Computed values

compound, space group, case, functional, remark, surface energy per unit area [J m⁻²], lab value
Al2 Cu2 Ga1, P3m1, "(11-20) face, 6.2 Å thick layer", rev-vdW-DF2, doubtful: it includes the strain energy of another functional's geometry, 0.96, -
Mo1 Si6 W2, C222, "(001) face, 19.9 Å thick layer", rSCAN, doubtful: it includes the strain energy of another functional's geometry, 2.09, -
wurtzite MgO, -, "(10-10) face, 8.6 Å thick layer", DFT-PBE, -, 1.29, MgO (Fm-3m): mean surface energy = 1.2 J/m² (approximate experimental value)
RuIr6, C2/m, "(100) surface, 12.7 Å film", DFT-PBEsol, -, 3.60, -
As1 Ga1 In1 N1, R3m, "(11-20) face, 7.4 Å thick layer", PBE+D3(BJ), doubtful: it includes the strain energy of another functional's geometry, 0.17, -
As3 Bi1 Ni4, Imm2, "(100) face, 3.7 Å thick layer", DFT-r2SCAN, doubtful: it includes the strain energy of another functional's geometry, 0.50, -
O6 Pb1 Sr1 Ti1 Zr1, I-4, "(100) face, 11.4 Å thick layer", DFT-PBE, -, 0.87, -
M'-LuTaO4, P2/c, "(010) face, 5.4 Å thick layer", DFT-PBE, doubtful: it includes the strain energy of another functional's geometry, 0.51, -
Cd2 S3 Zn1, P3m1, "(11-20) face, 8.1 Å thick layer", MACE-MPA-0 (machine-learned potential), -, 0.30, -
B2 Co1 Fe1, Amm2, "(010) face, 8.6 Å thick layer", SevenNet-0 (machine-learned potential), -, 2.34, -
Al2Pd3, I4/mmm, "(110) surface, 4.4 Å film", DFT-r2SCAN, doubtful: it includes the strain energy of another functional's geometry, 1.44, -
RuPdGe2, P21, "(100) surface, 14.7 Å film", DFT-PBEsol, doubtful: it includes the strain energy of another functional's geometry, 1.23, -